Computed values

crystal & system & theory & remark & IR band intensity per simulation cell (electric field along the surface normal) [km/mol] \\
\hline
α-cristobalite SiO$_2$(101) surface with 4.9 single silanol groups per nm² & band of the rock of CH3 bonded to Si (mixed with the antisymmetric Si-C stretch of CH3 bonded to Si; the 2nd highest in wavenumber of 3 such; 2 modes per cell) at the reacting site after the step O-H* + SiMe3(NMe2) → O-SiMe3* + HNMe2, in-plane cell area of 1.6 nm² & rev-vdW-DF2 & not checked against measurements; the product may have lower forms & 1.1 \\